At the r2SCAN+rVV10 level, spinel zinc gallate [Fd-3m, cubic] shows a theoretical density of 6.20 g/cm³, an energy above the lowest-energy combination of other phases of -62 meV atom⁻¹ and an E_coh of 4.77 eV/atom. Experiment gives it a density of 6.17 g/cm³ (spinel, single crystal). At the r²SCAN level, B₂Ba₂CaO₆ [C2/m, monoclinic] shows a total magnetic moment per atom of 0.00 μ_B/atom. According to r²SCAN, MgFeIr [Imma] has an E_form of -0.23 eV/atom. According to r²SCAN, Al₉La₃Pd₂ [Imm2, orthorhombic] has a theoretical density of 5.01 g/cm³, an energy above the lowest-energy combination of other phases of 65 meV atom⁻¹, an E_coh of 4.35 eV/atom and a total density of states (TDOS) at EF of 0.48 per eV per atom. At the r²SCAN level, Al₂O₅Sr₂ [Ima2, orthorhombic] shows a high-frequency dielectric constant ε∞ (r2SCAN) of 3.29. According to r²SCAN, ordered In₀.₅Ga₀.₅As₀.₅P₀.₅ [R3m, rhombohedral] has a B0 of 70 GPa. According to r²SCAN, a (104)-oriented surface of CuPdS₂ [P4₂/mmc, tetragonal] has a WF of 5.40 eV. At the the study of adsorption in HSE06+D4 (starting from r2SCAN's structures) level, a (101)-oriented surface of CuInS₅Zn₃ [C222₁, orthorhombic] shows a HSE06-D4 Ead of O of 2.42 eV, a HSE06-D4 Ead of S of 0.68 eV and a difference in adsorption energies ΔE_ads(O) − ΔE_ads(S) from D4-corrected HSE06 of 1.745 eV. At the r2SCAN+rVV10 level, a (11-20)-oriented surface of ordered CdTe₀.₂S₀.₈ [R3m, rhombohedral] shows a surface formation energy of 0.46 J/m2. At the r2SCAN+rVV10 level, ordered Mg₀.₅Cd₀.₅Te₀.₅Se₀.₅ [R3m, rhombohedral] shows a theoretical density of 4.69 g/cm³, an energy above the lowest-energy combination of other phases of 72 meV atom⁻¹ and an E_coh of 3.01 eV/atom. According to G0W0@r2SCAN, with the vacuum from r2SCAN, the (10-1) surface of BaGaH5 [Pmn21] (remark: about 0.8 eV less on a face of like energy; a learned potential puts a cut that couldn't be used 0.14 J/m² lower) has an electron affinity from one-shot GW of 2.62 eV and an ionisation potential of the most stable crystal face from one-shot GW of 7.93 eV. According to r2SCAN+U+rVV10, CuMgO₇P₂ [P-1, triclinic] has a theoretical density of 3.65 g/cm³ and an energy above the lowest-energy combination of other phases of 20 meV atom⁻¹.